Crystal  Case  Method  Remark  Log10 of the rate constant in cm³ molecule⁻¹ s⁻¹ (100 °C, high-pressure limit)  Log10 of the rate constant in cm³ molecule⁻¹ s⁻¹ (200 °C, high-pressure limit)  Log10 of the rate constant in cm³ molecule⁻¹ s⁻¹ (300 °C, high-pressure limit)  Log10 of the rate constant in cm³ molecule⁻¹ s⁻¹ (400 °C, high-pressure limit)
abstraction reaction InF3 + H → InF2 + HF in the gas phase  -  transition-state theory with Eckart tunneling on PW6B95-D3(BJ)//ωB97X-D3(BJ)  overstated, as the saddle lies below the reactants  -9.8  -9.9  -9.9  -9.9
gas-phase reaction MoH2Cp2 + cyclo[OSiH2OSiH2OSiH2] → MoH(OSiH2OSiH2OSiH3)Cp2  second reactant: a molecular model of a siloxane ring of three Si; surface modeled: silica  transition-state theory with Eckart tunneling on ωB97M-V//ωB97X-D3(BJ)  not checked against measurements; part of the path wasn't followed, so the barrier may be higher  -43.3  -37.3  -33.4  -30.6